Simulation summary

Calculations on Cd3BeSe4 [P-43m] with HSE06 yield a calculated band gap of 2.1 eV. With r2SCAN, we obtain for rhombohedral Pb$_{5}$Ru$_{8}$O$_{26}$ [R$\bar{3}$m] a shear modulus of elasticity of 81 GPa and a Young's modulus of elasticity of 204 GPa.